Simulation summary

Task: estimate the rVV10 result for Sr4AgAs (P2/m, #10).
Answer: density of electronic states g(E) within roughly 0.2 eV on either side of the Fermi level 0.665 states/eV per atom, shear modulus (VRH average) 6.94 GPa, aggregate Young's modulus Y (VRH) 18.45 GPa, Hill-averaged Poisson ratio 0.328, longitudinal sound velocity v_l (polycrystalline) 2.781 km/s and S-wave velocity of the polycrystalline material 1.406 km/s

Task: estimate the r²SCAN result for HfGe (P63/mmc, #194) (wurtzite input cell).
Answer: density of electronic states g(E) within roughly 0.2 eV on either side of the Fermi level 0.154 states/eV per atom, direction-averaged ω_p 2.227 eV, bare in-plane plasma frequency ω_p,ab 1.641 eV, unscreened plasma frequency along c 3.080 eV, directionally averaged resistivity–mean free path product 61.13 10⁻¹⁶ Ω m² and in-plane ρλ product 100.4 10⁻¹⁶ Ω m²

Task: estimate the GGA-PBEsol result for NiCu2Al (P4/mmm, #123) (in the TiCu2Al lattice).
Answer: density of electronic states g(E) within roughly 0.2 eV on either side of the Fermi level 0.468 states/eV per atom, Fermi velocity averaged over the Fermi surface 5.274 10⁵ m/s, largest atomic spin magnetic moment 0.000 μ_B, direction-averaged ω_p 5.565 eV, bare in-plane plasma frequency ω_p,ab 6.206 eV and unscreened plasma frequency along c 3.984 eV

Task: estimate the HSE06 result for Sc2FePd (P4/mmm, #123).
Answer: density of electronic states g(E) within roughly 0.2 eV on either side of the Fermi level 0.189 states/eV per atom and Fermi velocity averaged over the Fermi surface 7.097 10⁵ m/s

Task: estimate the GGA-PBEsol result for EuLaPt2Zn2 (P-3m1).
Answer: density of electronic states g(E) within roughly 0.2 eV on either side of the Fermi level 0.900 states/eV per atom, spin polarisation near the Fermi level 34.55 % and largest atomic spin magnetic moment 6.701 μ_B

Task: estimate the rVV10 result for SnGe2 (P-3m1) (-1% biaxial strain in the (0001) plane).
Answer: density of electronic states g(E) within roughly 0.2 eV on either side of the Fermi level 0.059 states/eV per atom

Task: estimate the r²SCAN result for ZrVSn (P4/nmm, #129) (in the ZrTiSn lattice).
Answer: density of electronic states g(E) within roughly 0.2 eV on either side of the Fermi level 0.592 states/eV per atom, direction-averaged ω_p 3.061 eV, bare in-plane plasma frequency ω_p,ab 3.446 eV, unscreened plasma frequency along c 2.085 eV, directionally averaged resistivity–mean free path product 19.75 10⁻¹⁶ Ω m² and in-plane ρλ product 15.78 10⁻¹⁶ Ω m²

Task: estimate the AM05 result for Ta2AsP (Pmc21, #26).
Answer: density of electronic states g(E) within roughly 0.2 eV on either side of the Fermi level 0.295 states/eV per atom

Task: estimate the LDA result for W6IrNi (Pm-3) (on the lattice of Nb6IrNi).
Answer: density of electronic states g(E) within roughly 0.2 eV on either side of the Fermi level 1.261 states/eV per atom

Q: What does optB88-vdW give for Pt3S2Se4 (P-3m1, #164)?
A: The density of electronic states g(E) within roughly 0.2 eV on either side of the Fermi level is 0.196 states/eV per atom.

Task: estimate the HISS result for Mo2ZrN (Cmmm) (on the lattice of Hf2ZrN).
Answer: density of electronic states g(E) within roughly 0.2 eV on either side of the Fermi level 0.754 states/eV per atom and Fermi velocity averaged over the Fermi surface 3.307 10⁵ m/s

Q: What does rSCAN give for Ba2SrCa (Cmmm, #65)?
A: The density of electronic states g(E) within roughly 0.2 eV on either side of the Fermi level is 1.206 states/eV per atom.

Task: estimate the GGA-PBEsol result for Mo5Ru (P4/mmm, #123).
Answer: density of electronic states g(E) within roughly 0.2 eV on either side of the Fermi level 1.035 states/eV per atom, direction-averaged ω_p 5.297 eV, bare in-plane plasma frequency ω_p,ab 5.485 eV, unscreened plasma frequency along c 4.900 eV, directionally averaged resistivity–mean free path product 7.821 10⁻¹⁶ Ω m² and in-plane ρλ product 6.824 10⁻¹⁶ Ω m²

Task: estimate the r2SCAN+rVV10 result for HfWS2Se2 (C2/m, #12).
Answer: density of electronic states g(E) within roughly 0.2 eV on either side of the Fermi level 0.537 states/eV per atom

Q: What does mBEEF give for Zr2Se (P-3m1, #164) (in the Zr2S lattice)?
A: The density of electronic states g(E) within roughly 0.2 eV on either side of the Fermi level is 0.330 states/eV per atom and the Fermi velocity averaged over the Fermi surface is 3.283 10⁵ m/s.

Task: estimate the HLE17 result for La2PdZnAs2O2 (P-4m2, #115) ((110) in-plane biaxial strain of +1.6%).
Answer: density of electronic states g(E) within roughly 0.2 eV on either side of the Fermi level 0.519 states/eV per atom